Calculations on the 24 Ga atoms in amorphous oxide with a metal composition of In:Ga:Zn = 3:2:1 (defect-free, quenched sample 3) with r²SCAN (remark: not checked against measurements; a learned potential made the glass) yield a standard deviation over atoms of the initial-state Ga 1s shift of 0.18 eV, a lowest initial-state Ga 1s binding-energy shift (relative to their mean) of -0.48 eV and a highest initial-state Ga 1s binding-energy shift (relative to their mean) of 0.34 eV.